Simulation summary

Within r²SCAN+D3(BJ)-ATM, an Al-on-Si substitution (next to 3 Mo, 5 Si and 2 W) in monoclinic W3MoGe2Si6 (C2/m, No. 12) (substituted fraction x = 1/18) is found to have an electronic density of states near the Fermi level (within about 0.4 eV) of 0.170 states/eV per atom. a (11-20)-oriented rhombohedral InScO3 surface (R3m, No. 160) (6.8 Å thick) was studied in HSE06, where its conduction band minimum below the vacuum level equals 3.2 eV. Within r²SCAN+rVV10, a (001)-oriented tetragonal Hf2CrN3 surface (I4/mmm, No. 139) (19.7 Å thick) is found to have an E_vac − EF of 2.3 eV. The (001) surface of BaPtGa (P213) (10.2 Å film) was studied in r2SCAN, where its γ_surf equals 0.8 J/m2.